DFT results

Hf2Co [I4/mcm] / HSE06 / DOS near EF (about ±0.4 eV) 0.654 states/eV per atom / maximum zone-centre phonon frequency ω_max of the modelled cell 248.2 cm⁻¹